MoS2Cl3 (P2_1/c), point defect Mo_Cl[0] (site 3 of 3), 24 atoms/cell by r2SCAN+rVV10 (remark: doubtful) => net spin moment of the cell 0.333 μB, largest spin moment on one atom 0.958 μB
CaMnF6 (R-3), point defect Sn_Ca, 1/4 substitution by mBEEF => net spin moment of the cell 14 μB, largest spin moment on one atom 3.420 μB
CsNa2H2F (Immm), point defect V_Na[0], 30 atoms/cell by r2SCAN+D4 => net spin moment of the cell 0.993 μB, largest spin moment on one atom 0.126 μB
Ti3Si5C8 (P3m1), point defect P_Si (site 1 of 5), 20% P doping by r2SCAN meta-GGA (remark: doubtful) => net spin moment of the cell 0.169 μB, largest spin moment on one atom 0.076 μB